Calculated properties

Within DFT (LDA), Ga3AlO6 (R32) (remark: doubtful: it includes the strain energy of another functional's geometry) is found to have an E_form of -2.43 eV/atom.